Computed values

We ran DFT-PBEsol on Ni2Si3V (P-4m2, tetragonal) and found that its formation enthalpy is -0.41 eV atom⁻¹.
We ran DFT-PBEsol on Au4Ca2GaZn3 (C222, orthorhombic) and found that its near-Fermi-level density of states (DOS, window half-width ≈ 0.4 eV) is 0.412 states/eV per atom.
We ran DFT-HSE06 on an Al3CuHf3Ir2(10-10) slab (P-62m, hexagonal) (6.2 Å thick) (remark: doubtful) and found that its near-Fermi-level density of states (DOS, window half-width ≈ 0.2 eV) is 0.456 states/eV per atom.
When the (110) surface of RbAlO2 (I-42d) (11.9 Å film) is calculated with DFT-HSE06, the surface energy γ is 1.17 J/m2.
We ran DFT-HSE06 on an Au3NiPd2Sn6(110) slab (C2/m, monoclinic) (8.1 Å thick) (remark: doubtful: it includes the strain energy of another functional's geometry) and found that its surface energy γ is 0.93 J/m2.
We ran vdW-DF-cx on a Cs-for-Rb substitution in O3PRb (P21/c, monoclinic) (site fraction 1/8) (remark: doubtful: it includes the strain energy of another functional's geometry) and found that its substitution energy E_sub is -0.01 eV.
We ran DFT-r2SCAN on Ca2F8Rh (C2/m, monoclinic) and found that its V/N is 13.4 Å^3/atom.
When Ti substituting for Zr (12-fold site) in Zr3Ni4Si4 (Immm) (1 in 9) is calculated with DFT-r2SCAN, the near-Fermi-level density of states (DOS, window half-width ≈ 0.4 eV) is 0.394 states/eV per atom.
We ran HISS on GaGeSe (R-3m, rhombohedral) and found that its calculated minimum vertical band gap is 1.398 eV and its hole effective mass (harmonic mean over directions) is 0.262 m₀.
We ran DFT-PBEsol on AlMgScY (F-43m, cubic) and found that its formation enthalpy is -0.29 eV atom⁻¹.
We ran DFT-PBEsol on PbHgSSe (P3m1) and found that its polycrystalline shear modulus in the Voigt-Reuss-Hill approximation is 14.99 GPa, its Young's modulus (Voigt–Reuss–Hill average) is 40.82 GPa, its C11 is 74.61 GPa and its C12 is 33.98 GPa.
When Ni4TaZr (F-43m, cubic) is calculated with WC, the near-Fermi-level density of states (DOS, window half-width ≈ 0.4 eV) is 1.183 states/eV per atom.
We ran HSE06+D3(BJ) on a P-for-S substitution (next to 2 Hf and 1 V) in Hf2S8VZr (P2/m, monoclinic) (site fraction 1/16) (remark: doubtful: it includes the strain energy of another functional's geometry) and found that its substitution energy E_sub is 2.54 eV.
When a H-for-O substitution in GdO4V (I41/amd, tetragonal) (site fraction 1/24) is calculated with DFT-HSE06, the calculated maximum gap around the Fermi energy is 2.593 eV, the calculated gap between the highest occupied and lowest unoccupied levels is 1.638 eV, the total spin moment per cell is 43 μB and the largest single-site spin moment (m_max) is 6.942 μB.
When a Br-for-S substitution in STi (P-6m2, hexagonal) (site fraction 1/18) is calculated with MACE-MPA-0 (machine-learned potential), the substitution energy E_sub is 2.22 eV.
We ran r2SCAN0 on CaSe6Sr5 (P-62m, hexagonal) (remark: doubtful: it includes the strain energy of another functional's geometry) and found that its mixing energy relative to CaSe and SrSe in the P63/mmc structure is 6.373 meV/atom.